Within HSE06-D3(BJ)//r²SCAN+rVV10 with a ωB97M-V cluster correction, the reaction Si(SiH3)4(g) → Si(SiH3)3* + SiH3* (dissociative adsorption) at the two atoms of one dimer (bare Si and bare Si) on otherwise Cl-covered Si(001)-2×1 (2.36 nm² cell) (remark: not checked against measurements) is found to have an adsorption energy before reaction (negative if bound) of -1.31 eV and a reaction energy (from the separated reactants to the product) of -2.24 eV.
The reaction La-O-H* + Hf(NMe2)4 → La-O-Hf(NMe2)3* + HNMe2 (next cycle's ligand exchange; following O-H* + LaCp3 → O-La(C5H5)2* + CpH and then O-La(C5H5)2* + H2O → O-La(C5H5)(OH)* + CpH and then O-La(C5H5)(OH)* + H2O → O-La(OH)2* + CpH; the grafted La is bonded to two O and two OH of the surface) on α-cristobalite SiO$_{2}$(101) with 4.9 single Si-OH groups per nm² (1.63 nm² cell) was studied in RPBE//r²SCAN+rVV10 (remark: not checked against measurements; other bonds change too), where its adsorption energy before reaction (negative if bound) equals -0.35 eV.